formula	case	theory	remark	SH binding energy (positive = bound), free-radical reference, Fermi level at the bottom of the In0.5Ga0.5As conduction band [eV]
As dangling bond (backed by one Al, one Ga and one In) with added SH near the interface of Al2O3 on As-terminated In0.5Ga0.5As(001)	0.8 Å into the In0.5Ga0.5As from interface 2, the lower As-terminated (001) face of In0.5Ga0.5As against Al2O3	HISS	one site in one model; the site was built around H, so may be tight; a lower structure may be missing; the passivant also bonds to other atoms; includes a wider rearrangement of the stack; a nearby site is lower; a lower state of another sort isn't counted; not checked against measurements	1.64